DFT results

amorphous SiO2 with 4.1 OH/nm², reaction O-H* + HfCl4 → O-HfCl3* + HCl at a full inhibitor layer of butylphosphonic acid (bound by BuPO3H2 + OH* → PC4H10O3* + H2O; 3.4 per nm²), less one molecule per cell,, 1.45 nm² cell, gas at 10 Pa by transition-state theory on rev-vdW-DF2//r2SCAN+rVV10 (remark: not checked against measurements; one patch of a glass that a learned potential made; the slab has a lower form; with estimated vibrations) → log10(k/s⁻¹) from the adsorbed state at 250 °C 1.7